Computed values

formula  symmetry  method  remark  formation energy [eV/atom]  measured
Ca2Sn2AsP  P4mm  PET-MAD-S 1.6 (machine-learned potential)  -  -0.85  -
LiAuP2  Cm  r2SCAN meta-GGA  -  -0.39  -
InAl7N5P3  Pm  DFT-LDA  -  -0.89  -
Y2ZnAl  P4/mmm  vdW-DF3-opt1  -  -0.44  -
Cu2CdSnS2Se2  Fmm2  DFT (PBEsol)  -  -0.39  -
Sc3CoAl3Si2  P-62m  GAM  -  -0.58  -
BaRuP  P4/nmm  DFT-LDA  doubtful: it includes the strain energy of another functional's geometry  -0.89  -
Ga2Se3  Pnma  SCAN  doubtful: it includes the strain energy of another functional's geometry  -0.53  Ga2Se3 (cubic, F-43m): formation enthalpy -408.8 kJ/mol, or -0.8474 eV/atom (298 K)
Pd8Al  I4/mmm  optB88-vdW  doubtful: it includes the strain energy of another functional's geometry  -0.30  -
RbNaAu4P2  I-4  r2SCAN meta-GGA  -  -0.34  -
Mg2Cd3Se2Te3  Imm2  DFT-LDA  doubtful: it includes the strain energy of another functional's geometry  -0.61  -
ZnPd2In  P4/mmm  DFT-LDA  -  -0.52  -